Computed values

Lu16O15Se8S(0 1 0) surface (Cm) | DFT-r2SCAN | surface energy 0.95 J/m2
Be15CrSi16As32 (I-4) | DFT-r2SCAN | density 4.11 g/cm³ | energy above competing phases 24 meV/atom | cohesive energy 3.82 eV/atom
VBaN2 (Cmce) | DFT-r2SCAN | magnetic moment 0.00 μB/atom
W2N3(1 1 -2) surface (Cm) | DFT-r2SCAN | surface energy 2.31 J/m2
W5TaLa36O72 (P-1) | DFT-r2SCAN (remark: the magnetic order is undecided) | largest atomic moment 0.03 μB | magnetisation 0.01 T | size of the spin polarisation at Fermi level 51 %
Al4RhEr2Ge2 (I4/mmm) | RPA on RPBE's orbitals, for r2SCAN's lowest face | surface energy by the RPA 1.22 J/m²
In2MgS4(0 0 1) surface (Imma) | DFT (LDA) | surface energy 0.74 J/m2
Mg4Se3S (R3m), Bi_Se | r2SCAN+rVV10, against HSE06's band edges | defect's donor level, below the conduction-band bottom 2.30 eV | defect's acceptor level, above the valence-band top 2.25 eV | defect's deepest level, from the nearer band edge 1.44 eV | peak of the defect's emission 1.70 eV | defect's classical barrier to capture 1.31 eV
hexagonal MnRb2F6 | r2SCAN+U | formation energy -2.94 eV/atom
Ba7PbLa16Cu4Pt4O40 (P1) | r2SCAN+U | formation energy -2.91 eV/atom
Al2La4O (I4/mmm) | DFT-r2SCAN | density 5.13 g/cm³ | energy above competing phases 128 meV/atom | cohesive energy 4.73 eV/atom | states at Fermi level 0.61 per eV per atom
In31SnN32 (Pm-3m) | DFT-r2SCAN | volume 12.7 Å³/atom